DFT results

Cr5Se8 (C2/m, no. 12) by r²SCAN+rVV10 → net magnetization 1.1 μ_B/atom
Sn12Ag3RhHf20 (P-31m, no. 162) by r2SCAN meta-GGA → formation energy -0.4 eV per atom
Mn5GeSi2 (Amm2) by r2SCAN meta-GGA → net magnetization 1.8 μ_B/atom
Hg4Te3Se (P-43m) by r2SCAN meta-GGA → mean atomic volume 34 Å³ per atom